Simulation summary

DFT-r2SCAN predicts that an unsupported nanowire of diameter 0.48 nm with its axis along [10-10], made of trigonal Cu2Al3 (space group P-3m1) (9-atom Al5Cu4 repeat unit) (remark: partly reconstructed from the ideal cut) has a mean relative bond-length change Δd/d0 on relaxing the ideal bulk-truncated structure of -1.0 % and a greatest width of the nanowire between atomic centres of 3.4 Å.